{"compound": "IF5 adsorbed on hydroxylated α-Al2O3(0001) with 15.3 × 10¹⁴ bridging OH per cm²", "system": "adsorbed as the whole molecule, 0.73 per square nanometre", "method": "rev-vdW-DF2//r²SCAN+rVV10", "remark": "not checked against measurements", "binding energy to the surface (negative if bound) [eV]": -1.34}
{"compound": "elementary step TiI2* → TiI* + I* on the Al-terminated (110) surface of γ-TiAl", "method": "optB88-vdW//rev-vdW-DF2", "remark": "this method puts whole depositions too far uphill", "energy change of the surface reaction, each species adsorbed on its own [eV]": 0.62}
{"compound": "Ge(001) 2×1 surface without co-adsorbates", "system": "reaction SiH2Cl* → SiH2* + Cl* (decomposition of an adsorbed fragment; the group's Cl moves to a surface Ge atom that is bonded to its site, and its Si atom bonds to a surface Ge atom that is bonded to its site) at neighbouring atoms of two dimers in one row (Ge-SiH2Cl and Ge-Cl), 2.56 nm² surface cell", "method": "transition-state theory on RPBE//r²SCAN+rVV10", "remark": "r2SCAN+rVV10 missed its lab check on barriers", "log10 k (k in s⁻¹) at 300 °C": 6.2, "log10 k (k in s⁻¹) at 400 °C": 7.2, "log10 k (k in s⁻¹) at 500 °C": 7.8}
{"compound": "vacancy-compensated Y-doped Pca2₁ ZrO2, Y on 6.25% of cation sites and vacancies on 1.56% of O sites", "system": "coherent with the (001) plane of the polar phase at 0% biaxial strain, in its own most stable orientation, one SQS supercell (Zr30Y2O63)", "method": "HSE06 on r²SCAN+rVV10 geometries", "remark": "not checked against measurements", "relative energy with respect to the ferroelectric Pca2_1 film [meV per formula unit]": 0.0}
{"compound": "hydroxylated α-cristobalite SiO2(101) with 4.9 single silanols per nm²", "system": "reaction O-Hf(NEtMe)3* + MeOH → O-Hf(NEtMe)2(OMe)* + HNEtMe (co-reactant's ligand exchange; following O-H* + Hf(NEtMe)4 → O-Hf(NEtMe)3* + HNEtMe; the grafted Hf is bonded to one O and one OH of the surface), 1.63 nm² surface cell", "method": "ωB97M-V//r²SCAN+rVV10", "remark": "r2SCAN+rVV10 missed its lab check on barriers; a barrierless path may exist", "activation energy from the adsorbed state [eV]": 0.28, "transition state energy with respect to the isolated reactants [eV]": -0.57, "reverse activation energy from the adsorbed products [eV]": 0.44, "E_a,overall incl. desorption (largest energy increase from any state to a later one) [eV]": 0.74}
{"compound": "amorphous InGaZnO4", "system": "O atom (bonded to 1 In, 1 Ga and 2 Zn; 2.48 Å from the defect) at an O vacancy holding one H (charge +1; as H on metal; the missing O was bonded to 3 In and 1 Ga; nearest metals Ga at 1.9 Å, In at 2.2 Å, In at 2.4 Å, In at 2.6 Å and Ga at 3.6 Å)", "method": "LAK on r²SCAN geometries", "remark": "such values missed their lab check; a learned potential made the glass", "¹⁷O QCC (C_Q) [MHz]": 1.90}
{"compound": "clean copper (111) surface", "system": "reaction HfCl4 → HfCl3* + Cl* at a full inhibitor layer of trichloro(propyl)silane (bound by Si(nPr)Cl3 → SiC3H7Cl2* + Cl*; 2.0 per nm²), less one molecule per cell,, 1.48 nm² supercell", "method": "optB88-vdW//r²SCAN+rVV10", "remark": "not checked against measurements", "TS energy relative to separated reactants [eV]": -0.80, "activation barrier from the adsorbed state [eV]": 0.44, "E_TS(inhibited) − E_TS(uninhibited), each at its best site [eV]": -0.10, "reaction energy from the separated reactants to the adsorbed products [eV]": -0.99}
{"compound": "MoO2Cl2 on Cl-precovered Mo(110) (8.0 Cl/nm²)", "system": "surface cell area 1.12 nm²", "method": "rev-vdW-DF2", "remark": "the layer rearranges into a higher form than its reference, and a lower one may exist", "net Bader charge of the adsorbate [e]": -2.11, "Δφ on adsorption [eV]": 0.59, "highest harmonic wavenumber of the adsorbate [cm⁻¹]": 564}
{"compound": "Lu2Pd2Pb", "space_group": "P4/mbm", "system": "r2SCAN structure", "method": "hybrid DFT (HSE06)", "average Fermi velocity [×10⁵ m/s]": 7.58}
{"compound": "tetragonal (P42/nmc) Hf0.5Zr0.5O2 with Cd on 3.12% of the cation sites and compensating vacancies on 1.56% of the O sites", "system": "stress-free, one quasi-random Zr16Hf15CdO63 cell", "method": "DFT (PBEsol)", "remark": "not checked against measurements", "short lattice constant of the pseudocubic cell [Å]": 5.066, "intermediate pseudocubic lattice parameter [Å]": 5.066, "max(a_pc, b_pc, c_pc) [Å]": 5.168}
{"compound": "reaction Al(MeCp)Cl* → AlCl* + (MeCp)* on Al/Sc-terminated Al3Sc(111)", "method": "optB88-vdW//rev-vdW-DF2", "remark": "the same calculation in rev-vdW-DF2 missed its lab check; the saddle is mainly another motion than the bond's breaking", "E_TS − E_IS, with the adsorbed reactant as initial state [eV]": 0.28}
{"compound": "CH3C(C)OH adsorbed on Ir(111)", "method": "rev-vdW-DF2", "closest C(ads)–Ir(surf) contact [Å]": 2.01, "longest C–C bond in the adsorbed species [Å]": 1.49, "C–H bond length in the adsorbate [Å]": 1.10, "C–O bond length in the adsorbate [Å]": 1.33, "O–H bond length in the adsorbate [Å]": 0.99}
{"compound": "nickel monosilicide", "space_group": "Pnma, #62", "system": "self-supporting film (orientation (010), thickness 1.17 nm), thickness: 7 atomic layers, top-side adsorbate: ordered N at 3.5 atoms/nm², temperature: 300 K, transport direction: [001]", "method": "DFT (r2SCAN)", "remark": "not checked against measurements", "Sharvin conductance per unit width with E_F shifted by -0.2 eV [G₀/nm]": 4.90, "Sharvin conductance per unit width with E_F shifted by -0.1 eV [G₀/nm]": 4.69, "Sharvin conductance per unit width with E_F shifted by +0.1 eV [G₀/nm]": 4.87, "Sharvin conductance per unit width with E_F shifted by +0.2 eV [G₀/nm]": 4.71}
{"compound": "Zr2Ir", "space_group": "I4/mcm, #140", "system": "r2SCAN-optimized geometry", "method": "r²SCAN + Boltzmann transport with a constant mean free path", "remark": "not checked against measurements; the lattice has imaginary phonons at 295 K in one or more functionals", "transverse orbital magnetoresistance Δρ/ρ at Bλ = 100 T nm (averaged over three axes) [%]": 1.8, "transverse orbital magnetoresistance Δρ/ρ at Bλ = 1000 T nm (averaged over three axes) [%]": 47, "three-axis-averaged longitudinal orbital magnetoresistance at Bλ = 100 T·nm [%]": 0.89, "three-axis-averaged longitudinal orbital magnetoresistance at Bλ = 1000 T·nm [%]": 15}
{"compound": "adsorbate-free W(110)", "system": "Mo atom (in C5MoO5; bonded to 5 C, and to 4 W of the surface) of the adsorbed product of the step Mo(CO)6 → Mo(CO)5* + CO*, 0.88 nm⁻² coverage", "method": "RPBE ΔSCF on r²SCAN+rVV10 geometries", "remark": "its lab check passed, but had no case like this; its calibration, in a metal, may not carry over; the product may have lower forms; less sure for a transition metal in a compound", "Mo 3d5/2 BE (vs. E_F, one-point calibration to experiment) [eV]": 227.65}
{"compound": "a 2-atom Mo cluster on Ti(0001)", "system": "lowest flat-lying form", "method": "DFT (PBEsol)", "remark": "includes a change of the slab's own moment; the program warned about an electronic state; the slab's magnetism may be an artefact", "shortest Mo-Mo distance in the cluster [Å]": 2.26, "closest contact with a surface Ti atom [Å]": 2.38, "cluster net spin magnetic moment from Hirshfeld analysis [μB]": 0.0, "cluster–substrate binding energy excluding the relaxation of the detached cluster (positive = bound) [eV]": 8.17}